DFT results

Within ωB97M-V//r2SCAN+rVV10, AlMe3 adsorbed on hydroxylated rutile SnO2(110), with 4.7 terminal OH and 4.7 bridging OH per nm² (coverage 0.78 per nm², intact) (remark: not checked against measurements; depends on the slab's thickness; counts from the monomer, though the vapour can be largely dimers; at best metastable, as a reacted form is lower in r2SCAN+rVV10) is found to have an adsorption energy (negative if bound) of -1.31 eV.
anatase TiO2 with 2 N for O and 1 O vacancy in 8 formula units (lowest arrangement found, stress-free, space group C2/m) was studied in DD-PBE0 on r2SCAN+rVV10 geometries (remark: not checked against measurements), where its calculated band gap equals 2.91 eV.